Computed values

With GGA-PBEsol, we obtain for MgAl2O4 (Fd-3m) (spinel structure, in shear on (111) along [1-10], other stresses relaxed) (remark: past the first instability in r2SCAN) a τ_true(γ = 28%) of 12.9 GPa, a τ_true(γ = 31.5%) of 14.5 GPa, a τ_true(γ = 35%) of 16.2 GPa, a τ_true(γ = 38.5%) of 17.4 GPa, a τ_true(γ = 42%) of 17.7 GPa and a τ_true(γ = 43.8%) of 17.5 GPa. With GGA-PBEsol, we obtain for cadmium monosulfide (CdS) (F-43m) (under (111)[11-2] shear, all other stress components relaxed) a τ_true(γ = 21%) of 1.65 GPa, a τ_true(γ = 24.5%) of 1.78 GPa, a τ_true(γ = 28%) of 1.89 GPa, a τ_true(γ = 31.5%) of 1.99 GPa, a τ_true(γ = 35%) of 2.09 GPa and a τ_true(γ = 38.5%) of 2.17 GPa. With RPBE, we obtain for an ordered alloy with Sb on 1 of 8 P sites in InP (F-43m) (neutral In8P7Sb cell of symmetry F-43m, in shear on (111) along [11-2], other stresses relaxed) a τ_true(γ = 21%) of 3.22 GPa, a τ_true(γ = 24.5%) of 3.47 GPa, a τ_true(γ = 28%) of 3.65 GPa, a τ_true(γ = 31.5%) of 3.69 GPa, a τ_true(γ = 33.2%) of 3.62 GPa and a τ_true(γ = 35%) of 3.52 GPa. With RPBE, we obtain for diindium trioxide (In2O3) (Ia-3) (bixbyite structure, shear on (011) along [100], other stress components relaxed) a τ_true(γ = 20.3%) of 8.64 GPa, a τ_true(γ = 21%) of 8.65 GPa, a τ_true(γ = 21.9%) of 8.53 GPa, a τ_true(γ = 22.8%) of 8.29 GPa and a τ_true(γ = 24.5%) of 7.93 GPa. Calculations on ruthenium monosilicide (RuSi) (Pm-3m) (under (110)[001] shear, all other stress components relaxed) with RPBE yield a τ_true(γ = 1.4%) of 0.92 GPa, a τ_true(γ = 3.5%) of 2.43 GPa, a τ_true(γ = 7%) of 5.26 GPa and a τ_true(γ = 10.5%) of 8.15 GPa. Calculations on TiN (Fm-3m) (in shear on (111) along [11-2], other stresses relaxed) with RPBE (remark: past the first instability in r2SCAN) yield a τ_true(γ = 17.5%) of 29.7 GPa, a τ_true(γ = 21%) of 33.7 GPa, a τ_true(γ = 24.5%) of 36.7 GPa, a τ_true(γ = 28%) of 38.7 GPa, a τ_true(γ = 31.5%) of 40.3 GPa and a τ_true(γ = 35%) of 41.6 GPa. Calculations on an ordered alloy with Al substituting for 1 of 8 Ga atoms in gallium monoarsenide (GaAs) (F-43m) (F-43m Ga7AlAs8 cell, zero net charge, (111)[11-2] shear deformation with all other strains free to relax) with r²SCAN yield a τ_true(γ = 42%) of 6.40 GPa and a τ_true(γ = 45.5%) of 6.24 GPa. Calculations on pentamolybdenum trisilicide (Mo5Si3) (I4/mcm) (W5Si3 structure, sheared on the (010) plane in the [001] direction, all other stresses zero) with r²SCAN yield a τ_true(γ = 1.4%) of 1.61 GPa, a τ_true(γ = 3.5%) of 3.99 GPa, a τ_true(γ = 7%) of 7.78 GPa, a τ_true(γ = 10.5%) of 11.2 GPa, a τ_true(γ = 14%) of 14.0 GPa and a τ_true(γ = 17.5%) of 16.0 GPa. Calculations on zirconium(III) nitride (ZrN) (Fm-3m) (under (111)[1-10] shear, all other stress components relaxed) with r²SCAN yield a τ_true(γ = 1.4%) of 2.40 GPa, a τ_true(γ = 3.5%) of 6.01 GPa, a τ_true(γ = 7%) of 12.1 GPa, a τ_true(γ = 10.5%) of 17.7 GPa, a τ_true(γ = 14%) of 22.4 GPa and a τ_true(γ = 17.5%) of 26.1 GPa. Calculations on carborundum (SiC) (F-43m) (under (001)[110] shear, all other stress components relaxed) with RPBE yield a τ_true(γ = 21%) of 41.2 GPa, a τ_true(γ = 24.5%) of 44.4 GPa, a τ_true(γ = 26.7%) of 45.0 GPa, a τ_true(γ = 28%) of 44.9 GPa, a τ_true(γ = 28.9%) of 44.4 GPa and a τ_true(γ = 29.8%) of 43.1 GPa. Calculations on BN (P63mc) (wurtzite structure, in shear on (0001) along [2-1-10], other stresses relaxed) with RPBE yield a τ_true(γ = 1.4%) of 4.53 GPa, a τ_true(γ = 3.5%) of 11.3 GPa, a τ_true(γ = 7%) of 22.3 GPa, a τ_true(γ = 10.5%) of 32.8 GPa, a τ_true(γ = 14%) of 42.5 GPa and a τ_true(γ = 17.5%) of 51.1 GPa. Calculations on ZrO2 (P21/c) (baddeleyite structure, axes a < b < c, β = 99°, in shear on (110) along [001], other stresses relaxed) with GGA-PBEsol yield a τ_true(γ = 15.8%) of 11.1 GPa and a τ_true(γ = 16.6%) of 11.4 GPa.